r2SCAN meta-GGA gives the (1 1 0) facet of Zr₅RuCo₄ intermetallic [P4/mmm] (9.0 Å film) a work function φ of 3.98 eV.
HISS gives Sc4Al2As5Se [P1] a volume of 19.9 Å³ per atom.
r2SCAN meta-GGA gives zinc incorporated on the cobalt sublattice in MgIrCoAl intermetallic [F4̄3m] (1 in 8) a substitution energy E_sub of -0.54 eV.
DFT (PBEsol) predicts that the (1 1 0) facet of ScTi₄Ir₅ intermetallic [P4/mmm] (8.3 Å film) has a work function φ of 4.35 eV.
v2-sregTM predicts that Mn substituting for Ti in Ti2Nb2GaC3 [P63/mmc] (25% Mn) has a density of states within about 0.4 eV of the Fermi energy of 0.403 states/eV per atom, a spin polarization around the Fermi energy of -10.08 %, a net magnetic moment of the simulation cell (spin only) of 1.527 μ_B and a maximum local spin moment of 1.852 μ_B.
r2SCAN+D3(BJ)-ATM predicts that BeZn₄S₅ (beryllium zinc sulfide) [R3m] has a direction-averaged hole mass mh (harmonic mean) of 0.459 mₑ.
r2SCAN meta-GGA gives the (1 1 0) facet of Hf₂ZrTaSi₂ (hafnium zirconium tantalum silicide) [Fmm2] (8.9 Å film) an avg. NN distance rNN of 2.669 Å, an extent of the slab's atomic coordinates along the surface normal of 7.715 Å and a minimum distance between any two atoms of 2.535 Å.
DFT (PBEsol) predicts that Nb₅Cr intermetallic [Cmmm] has a density of states within about 0.4 eV of the Fermi energy of 1.252 states/eV per atom.
SCAN+rVV10 predicts that Sc₄CP₂ [Pbam] has a density of states within about 0.4 eV of the Fermi energy of 0.611 states/eV per atom.
TASK gives the (11-20) surface of MoCrC [P3m1] (7.3 Å film) a computed VBM–CBM gap of 0.00 eV.
DFT (PBEsol) gives a (112̄0)-oriented Hf₄InC₂Sb surface [P6̄m2] (5.0 Å film) a surface energy per unit area of 2.19 J/m^2.
DD-r2SCANH gives a neutral Ge vacancy in Cs2GeSe3 [C2/m] (36-atom cell) a computed largest Eg near the Fermi energy of 3.386 eV and a computed energy gap between occupied and unoccupied states of 3.386 eV.